1. γ-CuI: PBE0 theoretical bandgap energy 3.27 eV [lab value: band gap = 2.95 eV (298 K)]
2. Si(111) with an overlayer of F: PBEsol (remark: counted from the hydrogen-terminated face) induced surface stress -0.386 N/m